Calculated properties

* (010) BiAuPtBaSb surface (No. 11), slab thickness = 7.2 Å: r²SCAN+D3(BJ)+SOC (remark: doubtful) DOS near EF (about ±0.2 eV) 0.577 states/eV per atom
* BiFePb2O6 (No. 12): DFT-PBEsol (remark: not the ground state) DOS near EF (about ±0.2 eV) 0.140 states/eV per atom, spin polarization near the Fermi level -12.52 %, largest local magnetic moment (spin contribution) 2.164 Bohr magnetons
* (001) CrTa2 surface (No. 139), slab thickness = 19.3 Å: DFT-HSE06 DOS near EF (about ±0.2 eV) 0.647 states/eV per atom
* TiNiSb (F-43m), (110) surface, 8.3 Å film: DFT-r2SCAN DOS near EF (about ±0.2 eV) 0.553 states/eV per atom